DFT results

Q: What does PBEsol+DMFT at 600 K give for BaCoN [No. 194] (double counting: following, kelvin: 600)?
A: The magnetic ions' share of the states at the poorer edge of the gap by DMFT, taken as 0 if there is no gap or a wide band sets it is 0.0 %.